DFT results

## Eu<sub>3</sub>In<sub>2</sub>P<sub>4</sub> (Pnnm)
RPBE results
E<sub>form</sub>: -0.85 eV per atom

## EuF<sub>2</sub> (Fm-3m)
BLYP results
remark: without LO-TO splitting
highest Γ-point phonon frequency: 262 cm-1

## spinel Sn<sub>3</sub>N<sub>4</sub>
DFT (r2SCAN) results
C33: 282 GPa
C44: 141 GPa
C66: 141 GPa

## cubic Mg<sub>2</sub>Ge
DFT (PBEsol) results
C33: 113 GPa
C44: 44.2 GPa
C66: 44.2 GPa
lab value: C44 = 47 GPa (single crystal, 298 K, adiabatic)